{"compound": "Pt5HgP", "space_group": "P4/mmm", "system": "+1.2% isotropic strain within the (001) plane", "method": "DFT-PBE", "relative change in the (001) interplanar spacing [%]": -1.251}
{"compound": "HfSiCSn", "space_group": "P3m1", "method": "MACE-MPA-0 (machine-learned potential)", "volume per atom [Å³/atom]": 18.1}
{"compound": "NaNbN2", "space_group": "R-3m", "system": "+3% isotropic strain within the (0001) plane", "method": "HSE06@PBE", "calculated bandgap [eV]": 2.25}
{"compound": "AuSi4", "space_group": "Ccce", "system": "at 2.5 GPa", "method": "PET-OMat-S (machine-learned potential)", "volume per atom [Å³/atom]": 16.1}